r2SCAN-D4//ωB97X-D3(BJ) predicts that the reactant complex of the gas-phase abstraction Rh(cod)Cp + OH → Rh(cyclo[CH2CH2CHCHCH2CHCHCH])Cp + H2O (doublet; cod: 1,5-cyclooctadiene) (remark: not checked against measurements) has a relative enthalpy at 298 K (vs. separated reactants) of -80.1 kJ/mol. PBE0-D3(BJ)//ωB97X-D3(BJ) predicts that the reactant complex of the gas-phase addition MoO2I2 + N2H4 → MoO(NH2NH)(OH)I2 (singlet) (remark: not checked against measurements) has a relative enthalpy at 298 K (vs. separated reactants) of -77.9 kJ/mol. r2SCAN-D4//ωB97X-D3(BJ) predicts that the product complex of the gas-phase ligand exchange IrCl3 + AlH3 → IrHCl2 + AlH2Cl (triplet) (remark: not checked against measurements; strong spin-orbit coupling is left out) has a relative enthalpy at 298 K (vs. separated reactants) of -354.6 kJ/mol. PBE0-D3(BJ)//ωB97X-D3(BJ) gives the reactant complex of the gas-phase ligand exchange Ni(CH2CHCH2)Cp + AlCl3 → Ni(CH2CHCH2)Cl + AlCpCl2 (singlet state) (remark: not checked against measurements; spin-contaminated) a relative enthalpy at 298 K (vs. separated reactants) of -92.1 kJ/mol. ωB97M-V//ωB97X-D3(BJ) predicts that the reactant complex of the gas-phase reaction Ru(C2H5)Cp(CO) + C6H5OH → RuH(OC6H5)(C2H5)Cp(CO) (singlet; second reactant: a molecular model of a phenolic hydroxyl; surface modeled: an oxidised carbon mask, or a resist) (remark: not checked against measurements) has a relative enthalpy at 298 K (vs. separated reactants) of -33.6 kJ/mol. PBE0-D3(BJ)//ωB97X-D3(BJ) gives the product complex of the gas-phase silylation MoO2(acac)2 + Si2H6 → MoO2(SiH3)(acac) + SiH3OC(CH3)(CHC(CH3)(O)) (singlet; acac: acetylacetonate) (remark: not checked against measurements) a relative enthalpy at 298 K (vs. separated reactants) of 11.2 kJ/mol. ωB97M-V//ωB97X-D3(BJ) predicts that the reactant complex (RC) for the ligand-exchange reaction MoCl₅ + SiH₃N(CH₃)₂ → Mo(N(CH₃)₂)Cl₄ + SiH₃Cl in the gas phase (spin multiplicity 2) (remark: not checked against measurements) has a relative enthalpy at 298 K (vs. separated reactants) of -71.3 kJ/mol. PBE0-D3(BJ)//ωB97X-D3(BJ) predicts that the product complex of the gas-phase ligand exchange Zn(C2H5)2 + BH3 → ZnH(C2H5) + BH2CH2CH3 (singlet) (remark: not checked against measurements) has a relative enthalpy at 298 K (vs. separated reactants) of -167.2 kJ/mol. PBE0-D3(BJ)//ωB97X-D3(BJ) gives the reactant complex (RC) of WCl₅(g) + SiH(OSiH₃)₃(g) → W(Si(OSiH₃)₃)Cl₄(g) + HCl(g) (doublet; second reactant: a molecular model of a hydride; surface modeled: silica) (remark: not checked against measurements; strong spin-orbit coupling is left out) a relative enthalpy at 298 K (vs. separated reactants) of -51.4 kJ/mol. PBE0-D3(BJ)//ωB97X-D3(BJ) predicts that the post-reactive complex for SnCl₂ + SiH₄ → Sn(SiH₃)Cl + HCl (silylation, gas phase) (singlet state) (remark: not checked against measurements) has a relative enthalpy at 298 K (vs. separated reactants) of 94.0 kJ/mol. r2SCAN-D4//ωB97X-D3(BJ) predicts that the gas-phase InCl₃···Zn(C₂H₅)₂ adduct formed prior to ligand exchange to In(C₂H₅)Cl₂ and Zn(C₂H₅)Cl (singlet state) (remark: not checked against measurements) has a relative enthalpy at 298 K (vs. separated reactants) of -39.7 kJ/mol. PW6B95-D3(BJ)//ωB97X-D3(BJ) predicts that the prereactive complex in the gas-phase abstraction reaction of O atoms with SiH(CH₃)₃ forming SiH(CH₂)(CH₃)₂ and OH (spin multiplicity 3) (remark: not checked against measurements) has a relative enthalpy at 298 K (vs. separated reactants) of -9.1 kJ/mol. ωB97M-V//ωB97X-D3(BJ) predicts that the reactant-complex minimum on the gas-phase potential energy surface for MoOF₄ + Si(OH)₂(OSiH₃)₂ → Mo(OSi(OH)(OSiH₃)₂)(OH)F₄ (singlet; second reactant: a molecular model of a geminal silanol; surface modeled: silica) (remark: not checked against measurements) has a relative enthalpy at 298 K (vs. separated reactants) of -36.8 kJ/mol. r2SCAN-D4//ωB97X-D3(BJ) predicts that the reactant complex for MoO₂Br₂ + cyclo[OSiH₂OSiH₂OSiH₂OSiH₂] → MoO₂(OSiH₂OSiH₂OSiH₂OSiH₂Br)Br in the gas phase (singlet; second reactant: a molecular model of a siloxane ring of four Si; surface modeled: silica) (remark: not checked against measurements) has a relative enthalpy at 298 K (vs. separated reactants) of -25.7 kJ/mol. PW6B95-D3(BJ)//ωB97X-D3(BJ) gives the product complex of the gas-phase reaction CoCp(CO)2 + C6H5OH → Co(OC6H5)(CO)2 + CpH (singlet; second reactant: a molecular model of a phenolic hydroxyl; surface modeled: an oxidised carbon mask, or a resist) (remark: not checked against measurements) a relative enthalpy at 298 K (vs. separated reactants) of 116.1 kJ/mol. r2SCAN-D4//ωB97X-D3(BJ) gives the reactant complex of the gas-phase ligand exchange AlCl3 + Al(C2H5)3 → Al(C2H5)Cl2 + Al(C2H5)2Cl (singlet) (remark: not checked against measurements) a relative enthalpy at 298 K (vs. separated reactants) of -55.9 kJ/mol. r2SCAN-D4//ωB97X-D3(BJ) predicts that the reactant complex for MoCl₅ + cyclo[OSiH₂OSiH₂] → Mo(OSiH₂OSiH₂Cl)Cl₄ in the gas phase (doublet; second reactant: a molecular model of a siloxane ring of two Si; surface modeled: silica) (remark: not checked against measurements) has a relative enthalpy at 298 K (vs. separated reactants) of -77.0 kJ/mol. ωB97M-V//ωB97X-D3(BJ) gives the reactant complex of the gas-phase reaction Al(CH3CH(CH3)O)(CH3)2 + Si(OCH3)(OSiH3)3 → Al(OSi(OSiH3)3)(CH3)2 + CH3CH(CH3)OCH3 (singlet; second reactant: a molecular model of a methoxy group; surface modeled: silica) (remark: not checked against measurements) a relative enthalpy at 298 K (vs. separated reactants) of -104.4 kJ/mol. r2SCAN-D4//ωB97X-D3(BJ) predicts that the reactant complex of the gas-phase reaction Ru(cyclo[CHCHCHCHN])(EtCp) + C6H5OH → Ru(OC6H5)(EtCp) + cyclo[CHCHCHCHNH] (singlet; second reactant: a molecular model of a phenolic hydroxyl; surface modeled: an oxidised carbon mask, or a resist) (remark: not checked against measurements) has a relative enthalpy at 298 K (vs. separated reactants) of -51.7 kJ/mol. r2SCAN-D4//ωB97X-D3(BJ) gives the reactant complex of the gas-phase ligand exchange NiCp2 + AlH3 → NiHCp + AlH2Cp (spin multiplicity 3) (remark: not checked against measurements) a relative enthalpy at 298 K (vs. separated reactants) of -19.1 kJ/mol. ωB97M-V//ωB97X-D3(BJ) gives the reactant complex of the gas-phase protolysis Co(tmeda)Cl2 + HCOOH → Co(tmeda)(HCOO)Cl + HCl (quartet; tmeda: tetramethylethylenediamine) (remark: not checked against measurements) a relative enthalpy at 298 K (vs. separated reactants) of -58.5 kJ/mol. PBE0-D3(BJ)//ωB97X-D3(BJ) predicts that the product complex of the gas-phase silylation Pt(MeCp)(CH3)3 + SiH4 → Pt(SiH3)(CH3)3 + MeCpH (singlet; MeCpH: 1-methylcyclopentadiene) (remark: not checked against measurements) has a relative enthalpy at 298 K (vs. separated reactants) of -26.1 kJ/mol. PW6B95-D3(BJ)//ωB97X-D3(BJ) gives the product complex of the gas-phase ligand exchange Nb((CH3)3CN)(N(CH3)2)3 + AlCl3 → Nb((CH3)3CN)(N(CH3)2)2Cl + Al(N(CH3)2)Cl2 (singlet state) (remark: not checked against measurements) a relative enthalpy at 298 K (vs. separated reactants) of -261.2 kJ/mol. PW6B95-D3(BJ)//ωB97X-D3(BJ) gives an intermediate in the gas-phase exchange of ligands between TaBr₅ and BH₃ to give TaHBr₄ and BH₂Br (S = 0, new bonds formed and old bonds not yet broken) (remark: not checked against measurements) a relative enthalpy at 298 K (vs. separated reactants) of -84.8 kJ/mol. PBE0-D3(BJ)//ωB97X-D3(BJ) predicts that the gas-phase SiH₃N(CH₃)₂···BCl₃ adduct formed prior to ligand exchange to SiH₂ClN(CH₃)₂ and BHCl₂ (singlet state) (remark: not checked against measurements) has a relative enthalpy at 298 K (vs. separated reactants) of -102.4 kJ/mol. r2SCAN-D4//ωB97X-D3(BJ) gives the reactant complex of the gas-phase protolysis Cu(iPr-amd) + HCl → CuCl + HiPr-amd (singlet; HiPr-amd: N,N'-diisopropylacetamidine, iPr-amd: N,N'-diisopropylacetamidinate) (remark: not checked against measurements) a relative enthalpy at 298 K (vs. separated reactants) of -78.2 kJ/mol. PBE0-D3(BJ)//ωB97X-D3(BJ) gives the reactant complex of the gas-phase abstraction Ir(MeCp)(chd) + CH3 → Ir(cyclo[C(CH2)CHCHCHCH])(chd) + CH4 (doublet; chd: 1,3-cyclohexadiene) (remark: not checked against measurements) a relative enthalpy at 298 K (vs. separated reactants) of -3.5 kJ/mol. r2SCAN-D4//ωB97X-D3(BJ) predicts that the product complex of the gas-phase abstraction MoCl5 + CH3 → MoCl4 + CH3Cl (triplet) (remark: not checked against measurements) has a relative enthalpy at 298 K (vs. separated reactants) of -164.4 kJ/mol. PW6B95-D3(BJ)//ωB97X-D3(BJ) predicts that the reactant complex of the gas-phase ligand exchange Ir(MeCp)(chd) + Al(CH3)3 → Ir(CH3)(chd) + Al(MeCp)(CH3)2 (singlet; chd: 1,3-cyclohexadiene) (remark: not checked against measurements) has a relative enthalpy at 298 K (vs. separated reactants) of -34.5 kJ/mol. ωB97M-V//ωB97X-D3(BJ) gives the product complex of the gas-phase ligand exchange ScCp3 + Al(CH3)3 → Sc(CH3)Cp2 + Al(CH3)2Cp (singlet state) (remark: not checked against measurements) a relative enthalpy at 298 K (vs. separated reactants) of -65.5 kJ/mol. PW6B95-D3(BJ)//ωB97X-D3(BJ) gives the product complex of the gas-phase ligand exchange Ir(EtCp)(chd) + Al(CH3)3 → Ir(CH3)(chd) + Al(EtCp)(CH3)2 (singlet; chd: 1,3-cyclohexadiene) (remark: not checked against measurements) a relative enthalpy at 298 K (vs. separated reactants) of 25.6 kJ/mol. ωB97M-V//ωB97X-D3(BJ) gives an intermediate of the gas-phase ligand exchange Al(CH3)2Cl + AlCl3 → Al(CH3)Cl2 + Al(CH3)Cl2 (S = 0, new bonds formed and old bonds not yet broken) (remark: not checked against measurements) a relative enthalpy at 298 K (vs. separated reactants) of -105.2 kJ/mol.